Calculated properties

When the Σ83 (735)[11-2] symmetric tilt grain boundary in rock-salt HfN is calculated with PBEsol + Landauer transport (remark: the same calculation in r2SCAN missed its lab check on pure metals' clean boundaries), the RA is 2.08 fΩ m², the electron reflection coefficient R (mean) is 70.9 % and the area-normalized Landauer conductance is 0.3415 ×10¹⁵ S/m². We ran r2SCAN-D4/SMD//B3LYP-D4 on aqueous-phase Si–N bond cleavage by H2O, aided by F⁻, in the SiN_x model cluster Si(OH)3-NHSiH3 (3 additional explicit water molecules, 1 M etchant, direct pathway without adduct formation) (remark: this method missed its lab check; the change with temperature is unreliable; ωB97M-V's Si-N barriers are far below those from measured etch rates) and found that its per-bond log10 TST rate (rate in s⁻¹) for 1 M etchant at T = 80 °C is 1.4. When an O atom (bonded to 1 Ga and 2 Zn at 1.81 to 1.93 Å) in InGaZnO4 (amorphous, low density, 5.24 g/cm³) (pristine, quenched model 1) is calculated with r2SCAN with semicore states (remark: such values missed their lab check; a learned potential made the glass), the ¹⁷O NMR quadrupolar coupling parameter C_Q is 5.85 MHz. We ran PBEsol on HSE06 geometries on a defect pair of a C dopant on an O site and a Ga dopant on a Si site in α-quartz SiO2 (charge 0, spin 1/2, about C1 symmetry, nucleus: C with 1 O at 1.38 Å, 1 Si at 1.83 Å and 1 Ga at 1.89 Å, part of the defect and with the most spin) and found that its A_iso(¹³C) is 66.2 MHz, its ¹³C anisotropic hyperfine parameter b (A∥ = a + 2b) is 66.9 MHz and its integrated spin magnetization in the atom's Voronoi volume is 0.714 electrons. We ran r2SCAN+rVV10 on a free-standing (011) film of 12 cation layers cut from polar orthorhombic (Pca21) ZrO2 (polar axis c, 1×2 cell, with 1 × (O²⁻ added on the positive face and O²⁻ taken off on the negative face) per 76 Å² cell) (remark: not checked against measurements) and found that its ⟨d_bond⟩ in cation layer 1 from the P+ face is 2.082 angstrom, its ⟨d_bond⟩ in cation layer 2 from the P+ face is 2.159 angstrom, its ⟨d_bond⟩ in cation layer 3 from the P+ face is 2.162 angstrom, its ⟨d_bond⟩ in cation layer 4 from the P+ face is 2.153 angstrom, its ⟨d_bond⟩ in cation layer 5 from the P+ face is 2.149 angstrom and its ⟨d_bond⟩ in cation layer 6 from the P+ face is 2.148 angstrom. When P21/c HfO2 with 6.25% of the cations replaced by Al, charge-balanced by O vacancies at 1.56% site concentration (polar-phase (111) in-plane lattice, ε_∥ = +1%, this phase in its lowest-energy epitaxial orientation, single quasirandom Hf30Al2O63 supercell) is calculated with r2SCAN+rVV10 (remark: the monoclinic phase is strongly distorted), the volume per cation site is 34.92 Å3 and the in-plane film stress, averaged over the two in-plane directions (tensile > 0) is 4.7 GPa. When polar orthorhombic (Pca21) Hf0.5Zr0.5O2 with N on 3.12% of the anion sites and compensating vacancies on 1.56% of the O sites (stress-free, one quasi-random Hf16Zr16O61N2 cell, single domain, axis 1 the long one and 3 along the polarization as counted from fluorite) is calculated with r2SCAN+rVV10, the clamped-ion term e33^(0) is 0.61 C/m², the e33 (internal-strain contribution) is -1.77 C/m² and the unrelaxed-ion elastic constant C33 is 441 GPa. When the bcc Mo Σ13(431)[-111] symmetric tilt GB with Ta solute (solute in place of Mo, solute density per area 0.99 nm⁻²) is calculated with LAK + Landauer transport (remark: the same calculation in r2SCAN missed its lab check on pure metals' clean boundaries; may not be converged), the change in specific resistance relative to the clean grain boundary is 0.001 fΩ m², the RA is 0.863 fΩ m², the electron reflection coefficient R (mean) is 49.6 % and the area-normalized Landauer conductance is 0.5747 ×10¹⁵ S/m². We ran r2SCAN+rVV10 with PBEsol's Born charges and ε∞ on anatase TiO2 ((100) film at +2% biaxial strain, space group Imma, the ideal anatase cell's axes, single domain at 0 K and fixed strain) (remark: this method missed its lab check) and found that its directionally averaged static relative permittivity ε_r is 55.7, its static out-of-plane permittivity is 48.9, its static dielectric constant along a is 48.9, its static permittivity in the b direction is 89.7 and its static dielectric constant along c is 28.4. We ran r2SCAN+rVV10 on RuO4 adsorbed on a full inhibitor layer of acetylacetone (enol) (bound by Hacac → C5H7O2* + ½ H2; 3.4 per nm²) on clean (100) surface of TiN (supercell area of 1.78 nm²) (remark: not checked against measurements; it binds more strongly between the inhibitors; its electronic state is in doubt; the adsorbed precursor is ionized, so this holds only at about one per cell) and found that its E_ads of the molecule (negative = bound) is -1.64 eV. We ran detailed balance with unit sticking on rev-vdW-DF2 on SiH3N(CH3)2 on CsCl-structured RuSi(110), mixed Ru/Si termination (remark: this method missed its lab check on binding energies) and found that its log10(k_des/s⁻¹) at 200 °C is -3.1, its log10(k_des/s⁻¹) at 300 °C is 0.7 and its log10(k_des/s⁻¹) at 400 °C is 3.4. We ran PBE0-D3(BJ)//ωB97X-D3(BJ) on gaseous SiCl3I (name: trichloroiodosilane) (remark: not checked against measurements) and found that its adiabatic electron affinity (AEA) is 1.28 eV and its vertical detachment energy (VDE) of the anion is 2.82 eV. We ran r2SCAN-D4/SMD//B3LYP-D4 on the aqueous cleavage of the Si-O bond of Si(OH)-O at a bridgehead of the cage Si(OSiH2O)3SiH (a cluster model of SiO2) by F⁻ (3 added explicit waters, c(etchant) = 1 mol/L, along the associative path) (remark: this method missed its lab check) and found that its G(reactant complex) − G(separated reactants) at 25 °C is 13.5 kJ mol⁻¹, its Gibbs energy of activation Δ‡G for TS1 measured from the isolated reactants (formation of the Si-F bond, 25 °C) is 45.0 kJ mol⁻¹, its ΔG(INT) vs. separated reactants (adduct, 25 °C) is 20.0 kJ mol⁻¹, its relative free energy of TS2 at 25 °C (Si-O cleavage, separated reactants taken as zero) is 47.4 kJ mol⁻¹ and its ΔG_PC relative to isolated reactants (T = 25 °C) is 11.2 kJ mol⁻¹. We ran TASK on r2SCAN+rVV10 geometries on 2H-MoS2 (P63/mmc) with As on 1% of the S sites (3.7×10²⁰ cm⁻³) (bulk layered crystal, periodic array of neutral dopants, at the undoped r2SCAN+rVV10 lattice, no spin-orbit coupling) (remark: not checked against measurements) and found that its hole Fermi energy (E_v − E_F) with the acceptors replaced by host atoms and their holes compensated by jellium is 0.252 eV. When the gas-phase dissociative electron attachment e⁻ + GeMe3(NH2) → GeMe2(NH2) + CH3⁻ is calculated with B2GP-PLYP-D3(BJ)//ωB97X-D3(BJ) (remark: not checked against measurements), the thermodynamic threshold energy at 0 K is 3.33 eV. When Au substituting for Si at the Σ19 (331)[1-10] symmetric tilt grain boundary in diamond-cubic Si (charge 0, GB area of 0.97 nm² per solute atom) is calculated with DFT (PBEsol) (remark: not checked against measurements), the E_seg at the most favorable segregation site, relative to a substitutional site in bulk Si (negative if bound) is -0.67 eV. When an In atom (neighbours O at 2.11, 2.12, 2.15 and 2.16 Å; nearest metal Zn at 3.28 Å; 2.1 Å from the defect) with the most spin in its sphere at an O vacancy holding one H (charge 0; as H on metal; the missing O was bonded to 3 In; nearest metals In at 2.0 Å, In at 2.1 Å, In at 2.1 Å, Ga at 3.5 Å and In at 3.8 Å) in amorphous multicomponent oxide with In, Ga and Zn cations in a mole ratio of 3:1:1 is calculated with LAK on r2SCAN geometries (remark: a learned potential made the glass; it may ionize in a larger cell; this form is never the stable one in HSE06), the N_s↑ − N_s↓ in the atom's PAW sphere is 0.155 electrons, the p spin population ρ_p inside the atom's PAW sphere is 0.080 electrons and the net spin of d character in the atom's projector augmented-wave sphere is 0.005 electrons. When acetylacetone (enol) adsorbed on amorphous Al2O3 with 7.2 OH per nm² (0.90 intact molecules per nm²) is calculated with r2SCAN+rVV10 (remark: not checked against measurements; one small patch, and a learned potential made the glass; the surface is metastable, as it has a lower form), the energy of adsorption, negative when adsorption is favorable is -1.44 eV. We ran rev-vdW-DF2//r2SCAN+rVV10 on NH3 on OH/H-terminated GaAs(110), one OH per top Ga and one H per top As (coverage 0.74 per nm², reacted: NH4 (with H from the surface, unbound)) (remark: not checked against measurements; the surface is metastable, as it has a lower form; other products may be lower) and found that its adsorption energy of the reacted state relative to the gas-phase molecule (negative if exothermic) is -1.30 eV. We ran rev-vdW-DF2 on the surface reaction CH3CH2CH2* → CH3CH2CH* + H* on the Ni-terminated δ-Ni2Si(100) surface (axes b < a < c) and found that its C-H bond length in the transition state (breaking bond) is 1.97 angstrom, its magnitude of the imaginary frequency at the transition state in the rigid-slab approximation is 359 cm⁻¹, its q_ads(TS), net Bader charge is -0.77 e and its ZPE difference between transition state and initial state is -0.14 eV. We ran transition-state theory on optB88-vdW//r2SCAN+rVV10 on the reaction O-H* + Hf(MeCp)2Me(OMe) → O-Hf(MeCp)2Me* + MeOH (Hf(MeCp)2Me(OMe) = methoxo(methyl)bis(methylcyclopentadienyl)hafnium) on amorphous MoO3 with 4.1 OH per nm² (a model of molybdenum's native oxide) (1.46 nm² cell, gas at 10 Pa) (remark: r2SCAN+rVV10 missed its lab check on sticking probabilities; a lower, reacted state exists; an electron probably moves on adsorption; an upper limit; from a constrained structure, not a true saddle; one patch of a glass that a learned potential made; with estimated vibrations) and found that its Arrhenius activation energy of the reaction from the adsorbed state at 250 °C is 0.20 eV and its log10(k/s⁻¹) from the adsorbed state at 250 °C is 9.2. When the gas-phase dissociative electron attachment e⁻ + ZrCp2Me2 → ZrCpMe2⁻ + Cp is calculated with B2GP-PLYP-D3(BJ)//ωB97X-D3(BJ) (remark: not checked against measurements; a ground state's spin is unsure), the thermodynamic threshold energy at 0 K is 4.17 eV. When Si–Si scission by aqueous HF/CH3COOH in Si(SiH3)2(OH)-SiH3 (Si cluster model) (3 additional explicit water molecules, 1 M preassociated etchant, associative pathway) is calculated with PBE0-D3(BJ)/SMD//B3LYP-D4 (remark: this method missed its lab check; the change with temperature is unreliable), the log10 of the Eyring rate constant per bond (s⁻¹) at 80 °C and 1 M preassociated etchant is -2.4. When the β-Sn STGB with boundary plane (334) and tilt axis [1-10] is calculated with DFT (PBEsol) (remark: not checked against measurements; a lower structure may exist; the work of separation may be too high; the boundary is a wide layer), the work of separation is 0.85 J/m².